Simulation summary

Task: estimate the r²SCAN result for the (0001) surface of CuSe in P63mc (slab: large).
Answer: *COOH adsorption energy ΔE from r2SCAN -0.89 eV, *HCOO adsorption energy ΔE from r2SCAN 0.04 eV and COOH adsorption energy minus HCOO adsorption energy with the r2SCAN meta-GGA functional -0.92 eV